Calculated properties

compound  case  theory  remark  result
reaction Ir(C2H4)2Cp(g) + 49/2 H2O2(g) → Ir(s) + 9 CO2(g) + 31 H2O(g)  -  r2SCAN+rVV10//rev-vdW-DF2  this method missed its lab check, putting depositions too far uphill  electronic reaction energy -79.96 eV; reaction free energy with each gas at 1 bar (200 °C) -89.69 eV; reaction free energy with each gas at 1 bar (300 °C) -91.63 eV; reaction free energy with each gas at 1 bar (400 °C) -93.51 eV
bare Ge(100), with buckled dimers (p(2×2))  Cl atom (in Cl3Hf; bonded to Hf; Cl-Hf 2.29 Å) of the adsorbed product of the step HfCl4 → HfCl3* + Cl*, coverage 0.78 per nm²  PBEsol ΔSCF on r2SCAN+rVV10 geometries  not checked against measurements; the product may have lower forms; less sure, as electrons probably drifted into a level that the hole pulls down  core-level Cl 2p3/2 binding-energy shift (relative to Cl bonded to Hf in gaseous HfCl4) -2.19 eV
Co_6 cluster adsorbed on Cu(111)  most stable isomer not lying flat on the surface  r2SCAN+rVV10  -  shortest Co-Co distance within the cluster 2.16 Å; shortest distance to a surface Cu atom 2.41 Å; net Bader charge on the cluster 0.53 e; net Hirshfeld spin moment on the cluster 12.4 μB; adhesion energy against the free cluster frozen in this shape (positive if bound) 9.36 eV
hydrogenated a-SiCN containing 39 atom % H (Si$_{36}$N$_{22}$C$_{28}$H$_{54}$ supercell)  reaction Si-CH3 + H2O → Si-OH + CH4 of one molecule with one Si-CH3 bond, one bond chosen for a low TS, 1.87 Å long, coordination 2 N + 2 C at the attacked Si and 3 H + 1 Si at the leaving C, angles to the bond at that C 109°, 110°, 114°  PBE0-D3(BJ) on r2SCAN+rVV10 geometries  the same calculation in r2SCAN+rVV10 missed its lab check on reaction energies; the glass is a bond-switching model  reaction energy (from the free gas and the empty glass, with the by-product removed to the gas, negative if favourable) -1.30 eV